Simulation summary

CrFe2B4 [Immm] was studied in r²SCAN, where its interband contribution to ε_2 at 3 eV equals 14 and its interband contribution to ε_2 at 5 eV equals 11.
Within r²SCAN, ZrPd5As [#123] is found to have an interband contribution to ε_2 at 3 eV of 13 and an interband contribution to ε_2 at 5 eV of 10.
Within r2SCAN+rVV10, C12H36AlCl3O6S6 [R-3] is found to have an occupation n_3p per Al atom of 0.8, an occupied Al 3p band center relative to the valence band maximum of -6.66 eV, an occupation n_1s per H atom of 0.6, an occupied H 1s band center relative to the valence band maximum of -5.22 eV, an occupation n_2p per C atom of 3.4 and an occupied C 2p band center relative to the valence band maximum of -5.11 eV.
3R-molybdenum diselenide was studied in r2SCAN + spin-orbit coupling, where its spin splitting of the valence band equals 0.00 meV and its magnitude of the conduction-band spin splitting equals 31 meV.
Within r²SCAN, Pd8AlSi2 [#12] is found to have a nearest-neighbour Pd–Si distance of 2.36 Å and a nearest-neighbour Pd–Al distance of 2.51 Å.
Within r2SCAN shifted to the HSE06 gap, TlIF4 [#15] is found to have a direct optical absorption onset E_onset at 1 μm⁻¹ of 4.41 eV, a theoretical absorption edge offset above E_g of 0.14 eV, a direct optical absorption onset E_onset at 10 μm⁻¹ of 5.29 eV, an α at 589 nm (direct transitions only) of 0.00 per μm and a photovoltaic efficiency limit of a 0.5 μm film from direct optical transitions of 0.0 %.
Within r²SCAN, TiRuRhSb [#119] is found to have a mean imaginary part of the interband dielectric function from 800 to 2500 nm of 27.
Within r²SCAN, HfNiAl2 [#123] is found to have a magnitude of C_Q(Ni) of 3.18 MHz, a frequency of the uppermost Ni NQR line of 1.59 MHz, an Al-site V_zz of -1.23 ×10²¹ V/m², an EFG asymmetry parameter η at the Al site of 0.00, a magnitude of C_Q(Al) of 4.36 MHz and a frequency of the uppermost Al NQR line of 1.31 MHz.